* orthorhombic MoReP [Pnma, No. 62]: r2SCAN meta-GGA formation energy per atom -0.28 eV/atom
* Li6SnGe2O9 [Cmc21]: r2SCAN meta-GGA V/N 11.0 Å³ per atom
* cubic LiScMg₂ [Fm3̄m, No. 225]: r2SCAN meta-GGA formation energy per atom 0.06 eV/atom
* hexagonal Ac₃Mg₃Ni₂Zn(202̄1) [P6̄2m, No. 189], spin-unpolarized: r2SCAN meta-GGA E_surf 0.87 J/m2
* Sn in OFF-type silica with 1 Ge: PBE-D4 H₂O binding strength 57.2 kJ/mol, volumetric mass density 1.73 g/cm^3, limiting pore aperture 6.0 Å
* La2YRh2 [R-3], (0001) surface: r2SCAN+rVV10 E_surf 1.11 J/m2
* ZrN metal gate on 1.8 nm of HfO₂ over a 0.7 nm SiO₂ interfacial layer (3 N introduced into the oxygen plane, 4 Hf into the contact plane, 2 C into the second plane): PBEsol interface lineup with HSE06 oxide band edges gate effective work function 3.90 eV
* tetragonal ordered AgIn₀.₅Al₀.₅Te₂ [I4̄, No. 82]: r2SCAN meta-GGA formation energy per atom -0.41 eV/atom